monoclinic hafnia (P21/c), Y substitutional on Hf next to a Si substitutional on Hf, charge 0, spin 1/2, about C1 symmetry, nucleus: Hf with 7 O at 2.02 to 2.32 Å, 2.12 Å from the atom with the most spin | PBEsol on HSE06 geometries (remark: a lower, rearranged state exists) | integrated spin magnetization in the atom's Voronoi volume: 0.000 electrons
4H-silicon carbide (P63mc), Sc substitutional on Si next to a F substitutional on C, 4H polytype, charge -1, spin 1/2, on the hexagonal site of Si and the quasi-cubic site of C, about Cs symmetry, nucleus: F with 1 Si at 1.61 Å and 1 Sc at 2.02 Å, part of the defect, 2.02 Å from the atom with the most spin | PBEsol on HSE06 geometries | integrated spin magnetization in the atom's Voronoi volume: 0.049 electrons
ordered Hf0.5Zr0.5O2 (Pc), Ta substitutional on Hf, polar orthorhombic phase, Hf and Zr in alternate (001) planes, charge -1, spin 1, about C1 symmetry, nucleus: Ta with 7 O at 2.11 to 2.30 Å, part of the defect and with the most spin | PBEsol on HSE06 geometries | integrated spin magnetization in the atom's Voronoi volume: 1.026 electrons